Simulation summary

Compound & System & Method & Remark & Result \\
\hline
sphalerite ZnSe & As replacing Se, net spin moment: 0 μB for charge +1, 1 μB for charge 0 & DD-r²SCAN & such values missed their lab check & relaxation energy in charge state 0, from the equilibrium geometry of charge state +1 2.44 eV \\
zinc-blende BP & Sr replacing B & HSE06 & not converged with the cell's size; unreliable, as a larger cell changes the relaxation energy greatly; not checked against measurements & lattice relaxation energy for hole capture by the -1 charge state 0.17 eV; average phonon energy for hole capture in charge state -1 53 meV \\